Compound, Symmetry, Theory, Calculated electronic band gap [eV]
Al2RhIrFe2Hf2, "P-4m2, tetragonal", hybrid DFT (HSE06), 1.09